Formula & Symmetry & System & Method & Calculated energy gap [eV] \\
\hline
ZnSiPSb & Cc & on the lattice of ZnSiPAs & hybrid DFT (HSE06) & 1.12 \\
TaCoIr & Cmcm & fixed TaCoNi cell & HISS & 0.00 \\
Hf2GeAs3 & P-4m2 & - & DFT (LDA) & 0.00 \\
RuSe4 & C2/m & - & HSE06+D3(BJ) & 0.00 \\
Ga7AlTeSe7 & P3m1 & - & TASK & 1.65 \\
BaTa2Se2S4 & Cm & pressure: 0.5 GPa & hybrid DFT (HSE06) & 1.73 \\
C2H8N2 & P21/c & at 3 GPa & DFT (LDA) & 4.33 \\
K2CaPbI6 & Fm-3m & fixed K2CaPbBr6 cell & DSH & 4.47 \\
silane (SiH4) & C2/c & pressure: 2 GPa & r2SCAN+D3(BJ) & 5.52 \\
In3Ga2BSb6 & P3m1 & - & LAK & 0.00 \\
MnFe3C4 & Pmm2 & fixed MnFe3B4 cell & mBEEF & 0.00 \\
SnGeSi6 & I-4 & - & TASK & 0.95 \\